Calculated properties

* film of orthorhombic Y₃Ge₅(010) on rhombohedral SbI₃(011̄2): r²SCAN+rVV10 (remark: this method failed a lab check: work of separation) work of separation 1.12 J/m²